NiHgF₆ in R3̄, neutral vacant Ni site, 32-atom cell / hybrid DFT (HSE06) (remark: doubtful) / computed widest gap near the Fermi level 0.747 eV
BeHg3TeS3 in Amm2 / mBEEF / mean electron mass 0.08 electron masses
TaSn₃S₆Se₂, neutral vacant S site (site 3 of 6) in a sheet, 36-atom cell, from the pure elements / hybrid DFT (HSE06) (remark: doubtful: it includes the strain energy of another functional's geometry) / defect formation energy 1.65 eV
Cr₃Mn₃O₈ in C2/m, neutral vacant Cr site (site 2 of 2), 28-atom cell / hybrid DFT (HSE06) (remark: not the ground state) / computed widest gap near the Fermi level 1.107 eV / computed gap between filled and empty levels 1.107 eV / net spin moment of the cell 40 μB / largest spin moment on one atom 4.214 μB
Mg₃Y₃CuZnAl in P6̄, neutral vacant Y site, 27-atom cell / DFT (r2SCAN) / mean outward shift of the defect site's first shell of neighbours -0.104 Å / largest shift of a host atom 0.435 Å
Pt₃In in I4/mmm, (100) facet, 8.1 Å film / DFT (LDA) / surface energy 2.04 J/m²
MgYAlGe₂ in P3m1 / DFT (r2SCAN) / energy of formation -0.59 eV per atom
SnSi₆C₄Ge₃ in P1 / MS1 / density of states within about 0.4 eV of the Fermi level 0.122 states/eV per atom
In₆P₅As in C2, (100) facet, 6.3 Å film / HISS / computed band gap 1.34 eV
K₂ScTlCl₆ in R3, Ba atom occupying a K lattice site (site 1 of 2), 1 in 8 / DFT (r2SCAN) / lattice constant a 7.543 Å / lattice constant c 19.42 Å / mean distance from the doped site to its 6 nearest neighbours 3.094 Å / change in volume per atom 0.859 %
TaMnGa₂ in P4/mmm, neutral vacant Ga site, 32-atom cell / DFT-PBEsol / density of states within about 0.4 eV of the Fermi level 0.571 states/eV per atom / spin polarisation near the Fermi level -3.25 % / largest spin moment on one atom 2.892 μB
Pt₇Ni in Fm3̄m, Co atom occupying a Ni lattice site, 1 in 4 / r2SCAN+rVV10 / density of states within about 0.4 eV of the Fermi level 1.167 states/eV per atom / spin polarisation near the Fermi level -25.37 % / largest spin moment on one atom 2.345 μB
ScZrZn₂ in P4/mmm, (110) facet, 4.6 Å film / hybrid DFT (HSE06) / density of states within about 0.2 eV of the Fermi level 1.038 states/eV per atom
Mg₅In₂Sn₂ in C2/m, (001) facet, 6.2 Å film / SOGGA (remark: doubtful) / density of states within about 0.2 eV of the Fermi level 0.469 states/eV per atom
Mg₂CdZnSe₄ in P3m1, (112̄0) facet, 8.3 Å film / DFT-PBEsol / ionization potential 5.96 eV
MgLa2MnO6 in R-3, (11-20) surface, 11.0 Å film / DFT (r2SCAN) / ionization potential 6.04 eV